First-principles data

## amorphous Ga-Zn oxide (Ga:Zn = 2:1), O atom (bonded to 2 Ga and 1 Zn; 3.33 Å from the defect) at interstitial H (charge -1; as a hydroxyl; nearest metals Ga at 2.4 Å, Zn at 2.5 Å, Zn at 2.6 Å, Zn at 2.6 Å and Ga at 2.7 Å)
DFT (r2SCAN) results
remark: such values missed their lab check; a learned potential made the glass; metals trap two of the electrons; includes a lasting rearrangement of the glass
C_Q(¹⁷O): 5.32 MHz
asymmetry parameter η of the electric field gradient tensor: 0.20

## monoclinic hafnium oxide, In replacing Hf paired with H in an interstitial position, charge +1, spin 1/2, about C1 symmetry, nucleus: Hf with 7 O at 2.07 to 2.20 Å, 2.07 Å from the atom with the most spin
DD-PBE0 on HSE06 geometries results
spin-up minus spin-down electron count in the atom's Voronoi cell: -0.017 electrons

## tetragonal molybdenum disilicide (MoSi2) (space group No. 139), vacancy-mediated Hf diffusion, substitutional on the Mo site, paired with V_Mo
PBEsol on r2SCAN geometries results
remark: the same calculation in r2SCAN missed its lab check; may not be converged with the cell's size; an upper bound
Q at fixed vacancy concentration: 5.93 eV

## shorted capacitor of tetragonal (P4mm) PbTiO3 (001) on SrO-ended SrRuO3(001) and under Pt(001), 17-cation-plane film with TiO2 terminations, cubic-perovskite SrRuO3 and fcc Pt matched to the film in-plane lattice, sharp interfaces, single domain, P pointing toward the bottom interface
spin-polarized r2SCAN+rVV10 on geometries relaxed without spin results
remark: the same calculation in HSE06 missed its lab check; carriers spilled into the film in r2SCAN+rVV10, so barriers and fields reflect a pinned band edge, not the interface
electron barrier Φe at the interface with negative bound polarization charge: 0.69 eV
electron SBH at the interface on the head side of the polarization vector: -0.38 eV
EF − EV at the interface that the polarisation points away from: 1.30 eV
Φp (P pointing toward the interface): 2.37 eV

## one Cr atom on free-standing pristine monolayer 1H-WSe2, at 4% biaxial tension, at its landing site
r2SCAN+rVV10 results
remark: this method missed its lab check
atom–sheet distance, measured from the sheet's mid-plane: 2.98 Å

## reaction of H3O⁺(aq) with the GeO2 model cluster Ge(OH)3-OGe(OH)3 that hydrolyzes the Ge–O bond, associative path, 1 extra explicit water, 1 M etchant
ωB97M-V/C-PCM//B3LYP-D4 results
remark: this method missed its lab check; the change with temperature is unreliable; with so few waters the barrier may be far off
log10 of the Eyring rate constant per bond (s⁻¹) at 80 °C and 1 M etchant: 4.2
log10 of the Eyring rate constant per bond (s⁻¹) at 160 °C and 1 M etchant: 4.2

## reaction AlH3(N(CH3)3)* → AlH2(N(CH3)3)* + H* on Al-terminated γ-TiAl(110) precovered with 3.7 N(CH3)2 per nm², lateral cell area: 1.37 nm²
harmonic transition-state theory on rev-vdW-DF2 results
remark: this method missed its lab check on clean surfaces' barriers; the layer rearranges into a higher form than its reference, and a lower one may exist; may be too fast, as any rise to the separated fragments isn't counted
decadic logarithm of the reactive sticking coefficient at 300 °C in the absence of blocking by the layer: 0.0

## the reactant complex of the gas-phase protolysis RhCl(CO)2 + PH3 → Rh(PH2)(CO)2 + HCl, singlet
PBE0-D3(BJ)//ωB97X-D3(BJ) results
remark: not checked against measurements
298 K enthalpy referenced to the isolated reactants: -147.1 kJ/mol

## wet chemical oxidation of the Ge-Si bond in SiGe (cluster model Ge(SiH3)(OH)F-SiH3) by aqueous H2O2, 3 additional explicit water molecules, 1 M etchant, stepwise oxidation
ωB97M-V/SMD//B3LYP-D4 results
remark: this method missed its lab check
G_rel of the reactant complex (RC) at 25 °C, with the infinitely separated reactants set to zero: 19.9 kJ/mol
relative Gibbs free energy of Int1 (bond unbroken, 25 °C, separated reactants = 0): 64.6 kJ/mol
relative Gibbs free energy of intermediate 2 at 25 °C (bond broken and not replaced, separated reactants = 0): 20.6 kJ/mol
Gibbs energy of the third transition state relative to the separated reactants (Ge-O forms, O-O breaks and 3 H transfers, 25 °C): 66.4 kJ/mol
relative Gibbs energy of the post-reaction complex (25 °C, separated reactants as zero): -434.7 kJ/mol

## Ge-H bond cleavage in Ge(SiH3)3-H (SiGe cluster model) by aqueous NH2O⁻, 3 added explicit waters, c(etchant) = 1 mol/L, along the associative path
ωB97M-V/SMD//B3LYP-D4 results
remark: this method missed its lab check
G_rel of the reactant complex (RC) at 25 °C, with the infinitely separated reactants set to zero: 26.5 kJ/mol
G(TS1) − G(separated reactants) for Ge–O formation at 25 °C: 87.1 kJ/mol
Gibbs free energy of the intermediate (adduct) relative to the separated reactants at 25 °C: 77.9 kJ/mol
free energy of the second transition state (Ge–H bond breaking and hydrogen transfer) with respect to the isolated reactants at 25 °C: 126.0 kJ/mol
relative Gibbs energy of the post-reaction complex (25 °C, separated reactants as zero): 39.2 kJ/mol

## Q³ α-cristobalite SiO2(101) surface (4.9 SiOH nm⁻²), band of the symmetric Si-O stretch of O bonded to C and Si (mixed with the skeletal bend at Si bonded to C and three O; one mode per cell) at the reacting site after the step O-H* + SiPh(OMe)3 → O-SiPh(OMe)2* + MeOH, A_cell = 1.6 nm²
rev-vdW-DF2 results
remark: the product may have lower forms
d_avg of the bonds involved in the stretching mode: 1.654 Å

## bare Ge(100), with buckled dimers (p(2×2)), surface Ge atom (bonded to 3 Ge, and to C of the adsorbate; 0.6 Å below the adsorbate-free surface's top heavy atom) beside intact adsorbed CF3COOH, coverage 0.78 per nm²
r2SCAN+rVV10 results
lower end of the Ge–Ge bond-length range: 2.43 Å
longest Ge-Ge bond distance: 2.46 Å
distance from surface Ge to the bonded C atom of the adsorbate: 2.07 Å

## cubic yttrium oxide, Ge replacing Y paired with a native O interstitial, charge 0, spin 1/2, on the Y site with 6 O at a mean 2.28 Å, about C1 symmetry, nucleus: O with 1 Ge at 1.75 Å and 3 Y at 2.43 to 3.03 Å, 2.19 Å from the atom with the most spin
r2SCAN on HSE06 geometries results
remark: this charge is never the stable one; in a test radical the isotropic part was over 25% off the all-electron value
¹⁷O hyperfine coupling (Axx + Ayy + Azz)/3: -114 MHz
¹⁷O dipolar hyperfine coupling T (A∥ = a_iso + 2T): -24.8 MHz

## hexagonal osmium (Os) (space group No. 194), vacancy-mediated Be diffusion, substitutional on the Os site, paired with V_Os
DFT (r2SCAN) results
remark: this method missed its lab check on differences between solutes
intrinsic diffusion activation energy (equilibrium vacancies): 5.43 eV
Q at fixed vacancy concentration: 2.16 eV

## amorphous multicomponent oxide with In, Ga and Zn cations in a mole ratio of 1:4:1, O atom (neighbours Ga at 1.85 Å (which has 5 O), Ga at 2.00 Å (6 O), In at 2.13 Å (6 O); 2.84 Å from the defect) at interstitial H (charge -1; as H on metal; nearest metals Ga at 1.5 Å, Ga at 2.6 Å, Ga at 2.6 Å, In at 2.9 Å and Zn at 3.2 Å)
HSE06 ΔSCF on r2SCAN geometries results
remark: not checked against measurements; a learned potential made the glass; usually not the lowest form at this charge; includes a lasting rearrangement of the glass; without the cell's charged background, about 0.2 eV higher per unit of positive charge
O 1s BE shift vs. mean O BE of the defect-free film: -0.43 eV

## bare (111) slab of bixbyite-phase In2O3, F atom (bonded to In of the surface) of reacted ClF3 (split into ClF2 (on In and O) and F (on In)), adsorbate coverage of 0.56 per nm²
r2SCAN ΔSCF on r2SCAN+rVV10 geometries results
remark: its lab check passed, but had no case like this; other products may be lower
BE(F 1s) relative to E_vac of the surface prior to adsorption (single-line experimental calibration): 688.94 eV